DFT results

initially bare cubic TaN(100), then modified (N replaced by 3 Cl: 5.2 per nm²), recoil ejection of Cl from the surface, outermost Cl atom with 4 Cl-Ta bonds to the surface, recoil along the outward surface normal, 0.77 nm² cell, 0 K; DFT (r2SCAN); mean Cl-Ta bond length between it and the substrate before the kick 2.98 Å; initial Bader charge of the Cl recoil atom -0.70 e; avg. Bader charge (bonded Ta neighbors, pre-kick) 1.38 e
O-vacancy defect in a-InGaZnO<sub>4</sub> cooled at 270 K ps⁻¹, 168-atom supercell, sample 8; HSE06 (relaxed in HSE06) (remark: a learned potential made the glass; not checked against measurements; corrected for the glass's own relaxation); long-range diffusion barrier relative to the most stable site, q = +2 1.16 eV
(111) facet of CaF<sub>2</sub>, reaction Ca* + 2 F* + 2 HNMe2(g) → Ca vacancy + Ca(NMe2)2(g) + 2 HF(g) at a top Ca atom (originally bonded to 7 F), cell area 1.52 nm²; ωB97M-V//r²SCAN+rVV10 (remark: r2SCAN+rVV10 missed its lab check on which materials etch); overall reaction energy per atom removed 10.04 eV
4H-carborundum, complex formed by vanadium incorporated on the Si sublattice and a Si vacancy defect, on a hexagonal Si lattice site and a quasi-cubic Si lattice site, respectively, total spin moment 1 μB in the -2 charge state and 0 μB in the -3 charge state; HISS (remark: the spin is unsure; a lower electronic state was found; may be a broken-symmetry spin state; such values missed their lab check); vertical emission energy for radiative capture of an electron by the defect in charge state -2 0.58 eV; vertical photoionization energy for electron emission from charge state -3 1.31 eV; vertical PL energy, valence band hole captured by the defect at q = -3 2.37 eV; vertical optical transition energy for hole ionization at q = -2 3.10 eV
outward diffusion of F at the Al-terminated γ-TiAl(110) surface, indices of the four-atom cell, the most weakly bound atom of an adsorbed layer of 4.4 F atoms/nm² (3 per cell), with the others left on the surface, from its most stable site up to 2.15 Å deep to that on the surface; rev-vdW-DF2 (remark: not checked against measurements; the saddle leads to a state with another adatom moved; not the effective barrier, as the route passes a lower minimum that would trap the atom); energy of the saddle point relative to the starting site, without zero-point energy 0.07 eV
gaseous WO(OtBu)2, name: bis(tert-butoxo)oxotungsten; ωB97M-V//ωB97X-D3(BJ) (remark: not checked against measurements); EA_ad 0.47 eV
elementary step cyclo[CCHCH<sub>2</sub>CHCCHCH<sub>2</sub>CH]* → cyclo[CCCH<sub>2</sub>CHCCHCH<sub>2</sub>CH]* + H* on the Pt(111) surface; optB88-vdW//rev-vdW-DF2 (remark: not checked against measurements); ΔE<sub>r</sub> (each adsorbed species calculated separately) 0.33 eV
grain-boundary diffusion of Nb along the Σ11 (113)[1-10] symmetric tilt boundary of fcc Rh; DFT (r2SCAN) (remark: this method missed its lab check); segregation energy referenced to the solute's lowest-energy site in bulk Rh (negative values favor segregation) -0.05 eV